compound	system	theory	remark	result
amorphous 2:1:2 indium-gallium-zinc oxide	O atom (bonded to 2 Ga and 2 Zn; 2.71 Å from the defect) at interstitial H (charge -1; as H on metal; nearest metals Zn at 1.7 Å, Ga at 2.0 Å, Zn at 2.0 Å, Ga at 3.1 Å and Zn at 3.2 Å)	HSE06 on r2SCAN geometries	such values missed their lab check; a learned potential made the glass; usually not the lowest form at this charge	¹⁷O quadrupolar coupling constant C_Q 2.60 MHz
amorphous In-Zn mixed oxide with a molar In-to-Zn ratio of 5:1	O atom (bonded to 2 In and 1 Zn at 1.95 to 2.15 Å), defect-free, melt-quenched sample 7	HSE06 on r2SCAN geometries	such values missed their lab check; a learned potential made the glass	¹⁷O quadrupolar coupling constant C_Q -3.43 MHz
amorphous In-Ga mixed oxide with a molar In-to-Ga ratio of 2:1	O atom (bonded to 2 In and 1 Ga; to 1 In and 2 Ga without the defect; 2.35 Å from the defect) at an O vacancy (charge +2; the missing O was bonded to 3 In and 1 Ga; nearest metals Ga at 1.8 Å, In at 2.1 Å, In at 2.1 Å, In at 2.6 Å and Ga at 3.8 Å)	r²SCAN	such values missed their lab check; a learned potential made the glass; includes a lasting rearrangement of the glass	¹⁷O quadrupolar coupling constant C_Q 3.53 MHz; ηQ 0.41
amorphous In-Ga-Zn oxide (In:Ga:Zn = 3:2:1)	O atom (bonded to 2 In and 2 Zn; 3.25 Å from the defect) at an O vacancy (charge 0; the missing O was bonded to 1 In, 1 Ga and 1 Zn; nearest metals Zn at 1.5 Å, Ga at 1.7 Å, In at 2.5 Å, In at 3.1 Å and Ga at 3.4 Å)	LAK on r2SCAN geometries	such values missed their lab check; a learned potential made the glass	¹⁷O quadrupolar coupling constant C_Q -1.60 MHz
amorphous 1:4:1 indium-gallium-zinc oxide	O atom (bonded to 2 In and 2 Ga at 1.89 to 2.47 Å), defect-free, melt-quenched sample 4	HSE06 on r2SCAN geometries	such values missed their lab check; a learned potential made the glass	¹⁷O quadrupolar coupling constant C_Q 1.87 MHz
amorphous Ga-Zn mixed oxide with a molar Ga-to-Zn ratio of 2:1	O atom (bonded to 2 Ga and 1 Zn; 3.35 Å from the defect) at interstitial H (charge -1; as a hydroxyl; nearest metals Ga at 2.4 Å, Zn at 2.6 Å, Zn at 2.7 Å, Zn at 3.1 Å and Ga at 3.2 Å)	r²SCAN	such values missed their lab check; a learned potential made the glass; metals trap two of the electrons	¹⁷O quadrupolar coupling constant C_Q 5.48 MHz; ηQ 0.58
amorphous In2O3	O atom (bonded to 4 In at 2.09 to 2.39 Å), defect-free, melt-quenched sample 6	r²SCAN	such values missed their lab check; a learned potential made the glass	¹⁷O quadrupolar coupling constant C_Q 2.60 MHz; ηQ 0.86
amorphous In-Zn mixed oxide with a molar In-to-Zn ratio of 1:2	O atom (bonded to 2 In and 2 Zn at 1.99 to 2.29 Å), defect-free, melt-quenched sample 6	r²SCAN	such values missed their lab check; a learned potential made the glass; the sign means little, as η is near 1	¹⁷O quadrupolar coupling constant C_Q 0.78 MHz; ηQ 0.92
amorphous Ga-Zn mixed oxide with a molar Ga-to-Zn ratio of 5:1	O atom (bonded to 1 Ga and 2 Zn; 3.11 Å from the defect) at an O vacancy (charge 0; the missing O was bonded to 3 Ga; nearest metals Ga at 1.5 Å, Ga at 1.7 Å, Ga at 2.9 Å, Ga at 3.0 Å and Zn at 3.5 Å)	LAK on r2SCAN geometries	such values missed their lab check; a learned potential made the glass; the sign means little, as η is near 1	¹⁷O quadrupolar coupling constant C_Q -5.09 MHz
amorphous Ga-Zn mixed oxide with a molar Ga-to-Zn ratio of 1:1	O atom (bonded to 2 Ga and 1 Zn; 2.84 Å from the defect) at an O vacancy (charge 0; the missing O was bonded to 2 Ga and 1 Zn; nearest metals Ga at 1.5 Å, Ga at 1.7 Å, Zn at 2.5 Å, Ga at 3.5 Å and Ga at 3.8 Å)	HSE06 on r2SCAN geometries	such values missed their lab check; a learned potential made the glass	¹⁷O quadrupolar coupling constant C_Q 5.31 MHz
amorphous Ga-Zn mixed oxide with a molar Ga-to-Zn ratio of 1:5	O atom (of a hydroxyl; neighbours Zn at 1.97 Å (which has 4 O), Zn at 2.06 Å (3 O), Zn at 2.36 Å (5 O); H at 0.984 Å; 0.98 Å from the defect) at interstitial H (charge -1; as a hydroxyl; nearest metals Zn at 2.5 Å, Zn at 2.6 Å, Zn at 2.7 Å, Zn at 2.8 Å and Zn at 2.9 Å)	r²SCAN	such values missed their lab check; a learned potential made the glass; metals trap two of the electrons, and in HSE06 such forms are almost never as stable as charge +1; includes a lasting rearrangement of the glass	¹⁷O quadrupolar coupling constant C_Q -5.62 MHz; ηQ 0.52
amorphous In-Ga mixed oxide with a molar In-to-Ga ratio of 1:2	O atom (bonded to 3 Ga; 2.76 Å from the defect) at an O vacancy holding one H (charge -1; as H on metal; the missing O was bonded to 2 In and 2 Ga; nearest metals In at 1.8 Å, Ga at 2.0 Å, In at 2.1 Å, Ga at 2.5 Å and Ga at 3.7 Å)	HSE06 on r2SCAN geometries	such values missed their lab check; a learned potential made the glass; metals trap two of the electrons, and in HSE06 such forms are almost never as stable as charge +1	¹⁷O quadrupolar coupling constant C_Q 3.88 MHz